With DFT (r2SCAN), we obtain for a Ge substitutional on Ga (site 2 of 5) in ZnIn4Ga5 [P1, #1] (1 out of 15) (remark: doubtful) a substitution energy of 0.23 eV. With r²SCAN+D3(BJ)-ATM, we obtain for a Cs substitutional on Ba in BaRhCu2 [R3m, #160] (1 out of 8) a substitution energy of 1.80 eV. Calculations on a Sb substitutional on Te (site 5 of 5) in Be3Zn3SeTe5 [P3m1, #156] (1 out of 15) with hybrid DFT (HSE06) (remark: doubtful: it includes the strain energy of another functional's geometry) yield a substitution energy of 1.65 eV. Calculations on an In substitutional on Mg in MgCo2P2 [I4/mmm, #139] (1 out of 5) with vdW-DF2 (remark: doubtful: it includes the strain energy of another functional's geometry) yield a substitution energy of 2.40 eV.